According to r2SCAN ΔSCF, an O atom (of a hydroxyl; neighbours In at 2.08 Å (which has 4 O), In at 2.15 Å (5 O); H at 0.981 Å; 0.98 Å from the defect) at an O vacancy holding two H (charge +2; as one H on metal and a hydroxyl; the missing O was bonded to 4 In; nearest metals In at 2.3 Å, In at 2.3 Å, In at 2.3 Å, In at 2.6 Å and Ga at 3.6 Å) in underdense amorphous InGaZnO₄ of density 5.53 g/cm³ (remark: a learned potential made the glass; without the cell's charged background, about 0.2 eV higher per unit of positive charge) has an O 1s binding energy relative to the average for oxygen in the defect-free film of 1.07 eV. At the HSE06 ΔSCF on r2SCAN+rVV10 geometries level, an O atom (in O4Ru; bonded to Ru; accepting an H bond from O; one of 2 alike) of reacted RuO4 (turned into CH3O4Ru (with CH3 from the slab, on Si)) on α-cristobalite SiO₂(101) surface with 2.4 OSi(CH3)3 and 2.4 OH groups per nm² (at a coverage of 0.61/nm²) (remark: not checked against measurements; one of several forms of this termination; other products may be lower; less sure, as electrons probably drifted into a level that the hole pulls down) shows an O 1s core-electron binding energy shift (ΔCEBE) relative to O bound to Ru in an isolated RuO₄ molecule of -2.38 eV.